Relaxed structures from a DFT study of the gas-phase abstraction TiCpCl3 + SiCl3 → TiCpCl2 + SiCl4

They can include metastable forms and fragments. Learned potentials proposed many of the starting structures.

The reactants' complex (5 C, 6 Cl, 5 H, 1 Si and 1 Ti atoms, doublet), relaxed in ωB97X-D3(BJ):
18
pbc="F F F"
Ti 1.018 -0.359 -0.247
C 0.823 -0.337 2.06
H 0.974 -1.274 2.597
C -0.41 0.126 1.525
H -1.366 -0.392 1.578
C -0.159 1.332 0.834
H -0.889 1.902 0.263
C 1.229 1.618 0.939
H 1.746 2.451 0.464
C 1.83 0.598 1.716
H 2.89 0.511 1.947
Cl -0.127 -2.249 -0.433
Cl 3.107 -0.985 -0.558
Cl 0.506 0.709 -2.123
Cl -2.637 0.063 -4.288
Si -2.245 -0.999 -2.583
Cl -3.038 0.062 -1.005
Cl -3.253 -2.777 -2.686
